Simulation summary

| formula | system | functional | remark | ΔE of ligand uptake [eV] |
|---|---|---|---|---|
| fluorinated m-HfO2(-111) with 18.3 F/nm² | reaction Hf(py)* + pyridine(g) → Hf(py)2* (py = pyridine) at a top Hf atom (originally bonded to 6 F; already out on the surface, 6.3 Å from its lattice site), surface: rebuilt, cell area: 1.31 nm² | ωB97M-V//r2SCAN+rVV10 | not checked against measurements; crowded by its periodic images; the surface has many rebuilt forms, and lower ones may exist; the surface is metastable, as it has a lower form | -1.81 |
| pristine Cu2O(111) surface | reaction CuCl(PMe3)* + PMe3(g) → CuCl(PMe3)2* at a top Cu atom (originally bonded to 1 O), cell area 1.24 nm² | r2SCAN+rVV10 | not checked against measurements; a state may be metastable; its electronic state is in doubt | -1.53 |
| SnF4 (001) | reaction Sn(OCH3)3* + F* + Si(CH3)3(OCH3)(g) → Sn(OCH3)4* + SiF(CH3)3(g) at a top Sn atom (originally bonded to 6 F), cell area 1.65 nm² | r2SCAN+rVV10 | not checked against measurements; a state may be metastable | 0.07 |
| fluorinated rutile SnO2(110), with 9.3 F per nm² | reaction Sn* + F* + H(Me2amd)(g) → Sn(Me2amd)* + HF(g) (Me2amd = N,N'-dimethylacetamidinate) at a top Sn atom (originally bonded to 5 O and 1 F), 1.29 nm² cell | r2SCAN+rVV10 | not checked against measurements; sensitive to the slab's thickness | -0.25 |